ordered MgSe0.2S0.8 (space group I4/mmm, no. 139) | diffusion Monte Carlo on cohesion (with LDA's fixed nodes, against r2SCAN) | ΔE_coh (DMC − DFT): -0.06 eV atom⁻¹
MgBe7S8 (space group C2, no. 5) | diffusion Monte Carlo on cohesion (with LDA's fixed nodes, against r2SCAN) | ΔE_coh (DMC − DFT): -0.16 eV atom⁻¹
CaY2O4 (space group Fd-3m, no. 227) | diffusion Monte Carlo on cohesion (with LDA's fixed nodes, against r2SCAN) | ΔE_coh (DMC − DFT): 0.01 eV atom⁻¹
BaBe2N2 (space group I4/mcm, no. 140) | diffusion Monte Carlo on cohesion (with LDA's fixed nodes, against r2SCAN) | ΔE_coh (DMC − DFT): -0.23 eV atom⁻¹
K4CdAsP (space group R3m, no. 160) | diffusion Monte Carlo on cohesion (with LDA's fixed nodes, against r2SCAN) | ΔE_coh (DMC − DFT): -0.21 eV atom⁻¹
β-silicon nitride | diffusion Monte Carlo on cohesion (with LDA's fixed nodes, against r2SCAN) | ΔE_coh (DMC − DFT): 0.08 eV atom⁻¹
AlPSe2S2 (space group P222) | diffusion Monte Carlo on cohesion (with LDA's fixed nodes, against r2SCAN+rVV10) | ΔE_coh (DMC − DFT): -0.12 eV atom⁻¹
beryllium selenate (space group I-4, no. 82) | diffusion Monte Carlo on cohesion (with LDA's fixed nodes, against r2SCAN) | ΔE_coh (DMC − DFT): -0.07 eV atom⁻¹